DFT results

## tetragonal Bi3O2Se3 (I4/mmm, no. 139)
HSE06 results
calculated least direct gap: 0.92 eV
calculated band gap with spin-orbit coupling: 0.39 eV

## Al2SiSe (I-42d)
r2SCAN results
remark: no self-trapped carrier was found
hole self-trapping energy: 0.00 eV

## tetragonal Ba3SrTi4O12 (I4mm, no. 107), carriers: electrons
HSE06 with spin-orbit coupling where it matters, over all directions results
electron effective mass: 0.67 m_e

## barium tetragermanate-type BaSi4O9 (P321, no. 150), F_{i}
the study of a defect (r²SCAN, against HSE06's band edges, with one trapped carrier's self-interaction removed) results
defect's formation energy in mid-gap, under the growth that favours it: 1.05 eV
mid-gap cost of interstitial F from its element: -2.14 eV

## tetragonal HfNbC (P4/nmm, no. 129), non-spin-polarized
r2SCAN results
volume: 14.6 Å³/atom

## normal spinel Mg2SnO4
r²SCAN+U results
magnetic moment: 0.00 μB/atom

## cubic Mn2Co21B6 (111) (Fm-3m, no. 225)
r2SCAN results
adsorption energy of H2O by r2SCAN: -0.60 eV
adsorption energy of NH3 by r2SCAN: -1.06 eV
adsorption energy of H2O less that of NH3 by r2SCAN: 0.46 eV

## rhombohedral CdAlSbSe (R3m, no. 160), Fe_{Al}
the study of a defect in HSE06 (with r²SCAN's lattice and size correction) results
defect's donor level by HSE06, below the conduction-band bottom: 1.27 eV
defect's acceptor level by HSE06, above the valence-band top: 0.61 eV
defect's deepest level by HSE06, from the nearer band edge: 0.61 eV

## ZnTiN2 (Pna21)
r2SCAN results
volume: 12.0 Å³/atom

## orthorhombic Ca3Ti2O7 (Cmc21, no. 36), Co_{Ti}
r²SCAN, against HSE06's band edges results
defect's donor level, below the conduction-band bottom: 2.89 eV
defect's acceptor level, above the valence-band top: 1.74 eV
defect's deepest level, from the nearer band edge: 1.74 eV

## cubic Be15FeS16 (I-43m, no. 217)
HSE06 results
calculated band gap: 3.32 eV

## orthorhombic ThFe3Al2 (110) (Cmmm, no. 65)
r2SCAN results
surface energy: 1.63 J/m2

## SrAuIn (Pnma)
r2SCAN results
formation energy: -0.75 eV/atom

## tetragonal NaInTe2 (310) (I4/mcm, no. 140)
r²SCAN+rVV10 results
surface energy: 0.38 J/m2

## monoclinic Y2MnFeO6 (P21/c, no. 14)
r²SCAN+U results
formation energy: -2.94 eV/atom

## Ba3FeN3 (P63/m)
r2SCAN results
volume: 22.6 Å³/atom